DFT results

rev-vdW-DF2 run on Si₂H₆* + F* → SiH₃SiH₂* + HF* on Mo(110) (7.1 F/nm² precoverage), in-plane cell area 1.12 nm² (remark: the barrier may be far too high, as the path may not begin at the reactant's lowest pose; the layer rearranges into a higher form than its reference, and a lower one may exist) finished: magnitude of the imaginary frequency at the transition state in the rigid-slab approximation = 757 1/cm, ZPE correction to the forward barrier = -0.05 eV